MoB4 (Immm), neutral B vacancy, 25-atom cell, B-rich | LDA (remark: doubtful: it includes the strain energy of another functional's geometry) | energy of formation: 2.8 eV
MoSTe (P3m1), neutral molybdenum-site vacancy (V_Mo) (site 2 of 4), 36 atoms per supercell, pure elements as reference | LDA (remark: doubtful: it includes the strain energy of another functional's geometry) | energy of formation: 3.9 eV